PBEsol on HSE06 geometries gives a pair made of Si-site B and Si-site vanadium in 4H-SiC (4H polytype, charge -1, spin 1/2, on the hexagonal site of Si and the quasi-cubic site of Si, about C1 symmetry, nucleus: Si with 4 C at 1.85 to 1.89 Å, 3.11 Å from the atom with the most spin) (remark: the isotropic part lacks core polarization) a ²⁹Si Fermi contact term of -48.0 MHz and a b(²⁹Si) (A∥ = a + 2b) of -2.12 MHz. r2SCAN on HSE06 geometries predicts that Hf on Zr's site next to N on O's site in monoclinic ZrO2 (space group P21/c) (charge 0, spin 1/2, on the O site with 3 Zr at a mean 2.09 Å, about C1 symmetry, nucleus: O with 3 Zr at 2.05 to 2.15 Å, 2.83 Å from the atom with the most spin) (remark: this charge is never the stable one; in a test radical the isotropic part was over 25% off the all-electron value) has an isotropic hyperfine parameter a for ¹⁷O of -7.12 MHz and an anisotropic ¹⁷O hyperfine coupling constant b (A∥ = a + 2b) of -4.83 MHz. harmonic transition-state theory on optB88-vdW//rev-vdW-DF2 gives the reaction Rh(Me-amd)(CO)2* → Rh(Me-amd)(CO)* + CO* on Rh(111) precovered with 11.4 Al per nm² (1.57 nm² cell, Me-amd: N,N'-dimethylacetamidinate) (remark: the same calculation in rev-vdW-DF2 missed its lab check on clean surfaces' barriers; the layer has a lower arrangement that the search missed; the barrier may be far too high, as the path may not begin at the reactant's lowest pose; the surface itself rearranges; the search may have missed a lower arrangement of the layer; only an estimate, as no saddle converged; may be too fast, as any rise to the separated fragments isn't counted) a log10 of the reactive sticking coefficient at 300 °C of 0.0. r²SCAN predicts that bulk ZnTe (F-43m) in which 3.12% of the zinc sites are occupied by lithium (impurity density 5.6×10²⁰ cm⁻³) (ordered neutral dopants, lattice constants fixed at pristine r2SCAN+rVV10 values) (remark: the same calculation in HSE06 missed its lab check) has a SOC correction to m*_opt for the undoped host with rigid bands filled to the same hole density of 13 %.